Computed values

Compound; Symmetry; System; Theory; Result
MoPd3; Pm-3m; -; DFT (r2SCAN); magnetic moment 0.00 μB per atom
Ge₅Si₈C; R3m, No. 160; -1% biaxial strain in the (0001) plane; MACE-MPA-0 (machine-learned potential); volume 19.7 Å³ per atom
Pt₈VTa; Cmmm, No. 65; -; hybrid DFT (HSE06); calculated band gap 0.00 eV
CS₂; Pna2₁, No. 33; at 1.5 GPa; HSE06+D3(BJ); "calculated smallest direct gap 3.786 eV; enthalpy relative to the Pnma structure 5.50 meV/atom"